Calculated properties

| Compound | Symmetry | Case | Method | Remark | Result |
|---|---|---|---|---|---|
| Ca$_{2}$Pt$_{3}$O$_{8}$ | No. 166 | Ca$_\text{i}$, reservoirs: phases into which the host would decompose | r²SCAN with HSE06 band edges | further charges may be stable | formation energy (charge +2, Fermi level at VBM) 1.12 eV |
| TlVO(SO$_{4}$)$_{2}$ | No. 19 | Cr$_\text{V}$ | r²SCAN with HSE06 band edges | - | E(0/+) - E$_{VBM}$ 0.47 eV |
| GaAl3N4 | P-43m | - | r2SCAN | - | powder d$_{eff}$ 1.04 pm/V; largest second-harmonic generation d coefficient for all-parallel polarisations 1.42 pm/V; Miller's delta 0.023 pm/V |
| WCr$_{3}$Ni$_{12}$ | No. 123 | - | r²SCAN + SOC | - | m$_{orb}$(W) for M ∥ c -0.059 Bohr magnetons; orbital magnetic moment of tungsten with spins along the a axis -0.043 Bohr magnetons |